Formula; System; Method; Remark; Result
amorphous InGaZnO4; "O atom (bonded to 3 In and 1 Ga; 3.82 Å from the defect) at interstitial H (charge +1; as a hydroxyl; nearest metals Zn at 2.2 Å, Ga at 2.3 Å, In at 2.4 Å, In at 2.6 Å and Zn at 2.7 Å)"; LAK on r²SCAN geometries; "such values missed their lab check; a learned potential made the glass; the sign means little, as η is near 1"; ¹⁷O QCC (C_Q) 1.07 MHz
OH-terminated α-quartz SiO2(0001) (geminal silanols, 9.7 OH/nm²); etch step (*O)2SiF2 + CH2F2(g) → (*O)SiF3 + *OCH2F (CH2F2 breaking the Si-O back bond), A_cell = 1.44 nm²; r²SCAN+rVV10; -; "zero-point energy correction to the barrier relative to the adsorbed reactant -0.04 eV; zero-point energy difference, transition state minus isolated reactants -0.01 eV; ZPE correction to the reactant adsorption energy 0.03 eV; ΔZPE_rxn (separated reactants → product) 0.08 eV"